First-principles data

compound  system  theory  remark  shortest W–W bond length [Å]  longest W-W bond distance [Å]  W–O(ads) bond length [Å]  W–C(ads) bond length [Å]
bare W(110)  surface W atom (bonded to 10 W, and to O and C of the adsorbate; level with the adsorbate-free surface's top heavy atom) beside reacted CoCp(CO)2 (split into C6H5CoO (on W) and CO (on W)), coverage 0.88 per nm²  r2SCAN+rVV10  other products may be lower  2.69  3.32  2.12  2.25